{"compound": "SrPd(SeO3)2", "space_group": "C2/c", "system": "at 600 K", "method": "DFT (r2SCAN)", "median phonon group velocity (heat-carrying modes, κ_max direction) [km/s]": 1.7, "median τph (heat carriers, highest-κ direction) [ps]": 1.9}
{"compound": "AgC2N3", "space_group": "P3121", "method": "r²SCAN+rVV10 and r²SCAN", "maximum longitudinal piezoelectric modulus e [C/m²]": 0.03, "magnitude of dh [pC/N]": 0.0, "maximum thickness-mode electromechanical coupling coefficient k_t² [%]": 0.0, "largest thickness-shear coupling k² [%]": 0.4, "largest thin-film piezoelectric coefficient e31,f [C/m²]": 0.05, "largest piezoelectric energy harvesting (PEH) figure of merit [GPa]": 0.1}